| Formula | Case | Theory | Remark | Average Co–O bond length between deposited atoms and the substrate [angstrom] | Average Si–O bond length between deposited atoms and the substrate [angstrom] |
|---|---|---|---|---|---|
| Si-terminated (100) surface of fluorite CoSi₂ after random deposition of 15.9 O atoms/nm² and annealing | mean value from 2 model surfaces, 113 Å² per periodic surface cell | DFT (r2SCAN) | the bare face reconstructs in this cell | 2.04 | 1.68 |